Within r²SCAN, the (010) surface of Sr3SSe2 (space group Immm) (9.2 Å film) is found to have an ionization potential of 4.66 eV.
Within GGA-PBEsol, the (100) face of ordered Rb₀.₅Li₀.₅Cl (space group Cmcm) (thickness t = 6.1 Å) is found to have an ionization potential of 6.11 eV.
The (112̄0) face of SrMnF₆ (space group R3̄m) (thickness t = 3.6 Å) was studied in HSE, where its ionization potential equals 10.47 eV.
A two-dimensional crystal of ordered In₀.₂₅Ga₀.₇₅Se₀.₇₅S₀.₂₅ was studied in HSE (remark: doubtful), where its ionization potential equals 6.50 eV.